Calculations on MnRu$_{2}$Co intermetallic in P3m1 with LDA (VWN) yield a density of states within about 0.2 eV of the Fermi energy of 1.210 states/eV per atom, an average v$_{F}$ of 3.225 10⁵ m/s and a largest single-site spin moment (m$_{max}$) of 0.000 Bohr magnetons.